Calculations on the (110) facet of NaCl-type americium phosphide (6.0 Å film) with HSE06 hybrid DFT yield a density of states N(E) averaged over approximately EF ± 0.2 eV of 0.368 states/eV per atom, a spin polarisation near the Fermi level of 78.23 % and a max. atomic spin moment ms of 6.092 Bohr magnetons.

With DFT (PBEsol), we obtain for the (100) facet of tetragonal dimanganese boride (Mn2B) [I4/mcm] (7.5 Å film) (remark: doubtful) a density of states N(E) averaged over approximately EF ± 0.2 eV of 0.811 states/eV per atom, a spin polarisation near the Fermi level of -5.53 % and a max. atomic spin moment ms of 2.640 Bohr magnetons.

Calculations on the (110) facet of tetragonal MgLaSi2 [I4_1/amd] (6.0 Å film) with r2SCAN+SOC yield a density of states N(E) averaged over approximately EF ± 0.2 eV of 0.493 states/eV per atom.

With DFT (PBEsol), we obtain for the (001) facet of monoclinic Ti4Mo3 [C2/m] (10.4 Å film) a density of states N(E) averaged over approximately EF ± 0.2 eV of 1.169 states/eV per atom.

With r2SCAN+SOC, we obtain for the (101) facet of tetragonal V6Ga2C [I4/mmm] (13.2 Å film) a density of states N(E) averaged over approximately EF ± 0.2 eV of 0.747 states/eV per atom.

Calculations on a 2D sheet of rhombohedral Zr3VS8 [R-3m] (2 layers) with DFT-LDA yield a density of states N(E) averaged over approximately EF ± 0.2 eV of 0.388 states/eV per atom, a spin polarisation near the Fermi level of 97.90 % and a max. atomic spin moment ms of 1.169 Bohr magnetons.

Calculations on the (110) surface of V5Cr4 [I4/mmm] (6.1 Å film) with r2SCAN meta-GGA yield a density of states N(E) averaged over approximately EF ± 0.2 eV of 1.127 states/eV per atom.

Calculations on the (100) facet of orthorhombic SrCuO2 (5.4 Å film) with HSE06 hybrid DFT yield a density of states N(E) averaged over approximately EF ± 0.2 eV of 0.274 states/eV per atom.

With HSE06 hybrid DFT, we obtain for the (100) facet of monoclinic Fe5Ni7 [C2/m] (5.3 Å film) (remark: doubtful: the cells may be in different spin or electronic states, so their differences needn't come from the stated change) a density of states N(E) averaged over approximately EF ± 0.2 eV of 0.276 states/eV per atom, a spin polarisation near the Fermi level of -15.94 % and a max. atomic spin moment ms of 3.389 Bohr magnetons.

Calculations on tetragonal InAu2Sb [P4/mmm] with rev-vdW-DF2 yield a density of states N(E) averaged over approximately EF ± 0.2 eV of 0.399 states/eV per atom and a mean Fermi speed of 10.60 10⁵ m/s.

Calculations on rhombohedral BaPt3 [R-3m] with DFT (PBEsol) yield a density of states N(E) averaged over approximately EF ± 0.2 eV of 0.530 states/eV per atom.

With BLYP, we obtain for the (110) surface of Y5Ir4Ni [P4/mmm] (4.7 Å film) (remark: doubtful) a density of states N(E) averaged over approximately EF ± 0.2 eV of 0.505 states/eV per atom.

Calculations on tetragonal ScNi2Al2 [P4/nmm] with HSE06 hybrid DFT yield a density of states N(E) averaged over approximately EF ± 0.2 eV of 0.417 states/eV per atom.

Calculations on a (0001) slab of FeCo4 (about 8 Å thick ({111} on the underlying cubic axes), with Mn for the outermost Co) with WC yield a density of states N(E) averaged over approximately EF ± 0.2 eV of 0.819 states/eV per atom, a spin polarisation near the Fermi level of -57.44 % and a max. atomic spin moment ms of 3.953 Bohr magnetons.

With HISS, we obtain for the (0001) facet of rhombohedral Au3AgSn3 [R-3] (11.5 Å film) (remark: doubtful) a density of states N(E) averaged over approximately EF ± 0.2 eV of 0.300 states/eV per atom.

With DFT-LDA, we obtain for the (100) surface of LaNiGe3 [I4mm] (8.7 Å film) (remark: doubtful) a density of states N(E) averaged over approximately EF ± 0.2 eV of 0.290 states/eV per atom.

Calculations on the (101) facet of tetragonal Rh5Zn [P4/mmm] (13.1 Å film) with HSE06 hybrid DFT yield a density of states N(E) averaged over approximately EF ± 0.2 eV of 0.827 states/eV per atom.

Calculations on MgCeCu2 [P63/mmc] with r2SCAN meta-GGA yield a density of states N(E) averaged over approximately EF ± 0.2 eV of 1.467 states/eV per atom.

With BEEF-vdW, we obtain for monoclinic Hf2CuGe [P2_1/m] a density of states N(E) averaged over approximately EF ± 0.2 eV of 0.788 states/eV per atom.

Calculations on hexagonal HfZr2 [P6/mmm] with r2SCAN+D3(BJ)-ATM yield a density of states N(E) averaged over approximately EF ± 0.2 eV of 0.704 states/eV per atom and a mean Fermi speed of 3.829 10⁵ m/s.

Calculations on cubic NbMo [Fd-3m] with HISS yield a density of states N(E) averaged over approximately EF ± 0.2 eV of 0.596 states/eV per atom and a mean Fermi speed of 7.995 10⁵ m/s.

Calculations on the (11-20) surface of MgYAu4Zn2 [R-3m] (4.5 Å film) with BEEF-vdW (remark: doubtful) yield a density of states N(E) averaged over approximately EF ± 0.2 eV of 0.495 states/eV per atom.

With HSE06 hybrid DFT, we obtain for the (101) surface of La3Cu4P4O2 [I4/mmm] (11.8 Å film) a density of states N(E) averaged over approximately EF ± 0.2 eV of 0.222 states/eV per atom.

With r2SCAN+rVV10, we obtain for tetragonal Ti4CoPd [P4/mmm] a density of states N(E) averaged over approximately EF ± 0.2 eV of 0.663 states/eV per atom, a spin polarisation near the Fermi level of 6.84 % and a max. atomic spin moment ms of 1.248 Bohr magnetons.